Simulation summary

## IrPtAl2 in P4/mmm
DFT (PBEsol) results
minimum optical phonon frequency ω_min at the Γ point (imaginary modes negative): 66.26 cm⁻¹